Simulation summary

clean Ir(111), ordered monolayer of the amine C18H39N (R-NH2 → RNH2*, R = octadecyl), 4.49 molecules per nm², 2 per cell / rev-vdW-DF2 (remark: not checked against measurements) / work function of the uncoated surface 5.79 eV
clean Al(111), ordered monolayer of the thiol C6HF5S (R-SH → RS* + ½ H2, R = pentafluorophenyl), 4.15 molecules per nm², 2 per cell / r²SCAN+rVV10 on rev-vdW-DF2 geometries (remark: not checked against measurements) / work function of the uncoated surface 4.15 eV
clean Cu(100), ordered monolayer of the phosphonic acid C11H23O3P (R-PO(OH)2 → RPO3H* + ½ H2, R = undec-10-enyl), 5.26 molecules per nm², 2 per cell / optB88-vdW on rev-vdW-DF2 geometries (remark: not checked against measurements; noisy by about 0.05 eV) / work function of the uncoated surface 4.83 eV